Computed values

At the ωB97M-V without VV10//ωB97X-D3(BJ) level, gaseous Ir(O2CH) (name: (formato)iridium) (remark: a ground state's spin is unsure) shows a magnitude of the dipole moment of 1.31 D.